Computed values

PBEsol run on GaBAl2N4 in Pm, #6 finished: hole conductivity effective mass (directional harmonic mean) = 0.684 mₑ, highest zone-center phonon frequency of the computed cell = 911.0 1/cm